{"compound": "cubic KTaO3", "system": "neutral missing Ta atom (VTa), 35-atom cell, μi = μi(pure element)", "method": "BLYP", "remark": "doubtful: it includes the strain energy of another functional's geometry", "E_f [eV]": 18.72}
{"compound": "Sr2HfTiO6", "space_group": "I4/m", "system": "neutral Hf-on-Ti antisite, 40-atom cell, from the pure elements", "method": "PET-OMat-S (machine-learned potential)", "E_f [eV]": -1.15}
{"compound": "B2TaNbO8", "space_group": "I-4m2", "system": "neutral Ta-on-B antisite (site 2 of 2), 48-atom cell, from the pure elements", "method": "SevenNet-0 (machine-learned potential)", "E_f [eV]": 3.06}
{"compound": "orthorhombic BaCu3O4", "space_group": "Cmmm, no. 65", "system": "neutral missing Cu atom (VCu) (site 2 of 2), 32-atom cell, μi = μi(pure element)", "method": "WC", "remark": "doubtful: it includes the strain energy of another functional's geometry", "E_f [eV]": 1.17}
{"compound": "rhombohedral ordered Sc0.75In0.25N", "space_group": "R-3m, no. 166", "system": "neutral missing Sc atom (VSc) (site 2 of 2), 32-atom cell, μi = μi(pure element)", "method": "DFT (PBEsol)", "E_f [eV]": 9.79}
{"compound": "trigonal ordered Sn0.125Si0.375Ge0.5", "space_group": "P3m1, no. 156", "system": "neutral Si-on-Ge antisite defect (SiGe) (site 5 of 8), 48-atom cell, μi = μi(pure element)", "method": "PET-OMat-S (machine-learned potential)", "E_f [eV]": 0.04}
{"compound": "hexagonal MoIr", "space_group": "P-6m2, no. 187", "system": "neutral N in an interstitial position (N_i), supercell size: 36 atoms, chemical potential limit: Mo-rich", "method": "DFT (PBE)", "remark": "doubtful: it includes the strain energy of another functional's geometry", "E_f [eV]": 1.97}
{"compound": "MoSi2-type AlAu2", "system": "neutral missing Al atom (VAl), supercell size: 27 atoms, chemical potential limit: Al-rich", "method": "DFT (PBEsol)", "remark": "doubtful: it includes the strain energy of another functional's geometry", "E_f [eV]": 1.27}
{"compound": "zinc-blende HfC", "system": "neutral missing Hf atom (VHf), supercell size: 32 atoms, chemical potential limit: Hf-rich", "method": "r2SCAN meta-GGA", "E_f [eV]": 8.70}
{"compound": "TiGeO4", "space_group": "I41/a", "system": "neutral O vacancy, 24-atom cell, from the pure elements", "method": "SevenNet-0+D3(BJ) (machine-learned potential)", "E_f [eV]": 3.61}
{"compound": "trigonal FeI2", "space_group": "P-3m1, no. 164", "system": "neutral missing Fe atom (VFe), supercell size: 24 atoms, chemical potential limit: I-rich", "method": "PET-OMat-S (machine-learned potential)", "remark": "doubtful: it includes the strain energy of another functional's geometry", "E_f [eV]": -0.67}
{"compound": "orthorhombic ordered Ga0.25Al0.75N", "space_group": "C222, no. 21", "system": "neutral missing Al atom (VAl) (site 2 of 2), in-plane biaxial strain of -2.4%, (110) orientation (pseudocubic {100}), 32-atom simulation cell, elemental phases as reference", "method": "MACE-MPA-0 (machine-learned potential)", "remark": "doubtful: the cell, or its vacuum, may be too small for this result", "E_f [eV]": 8.24}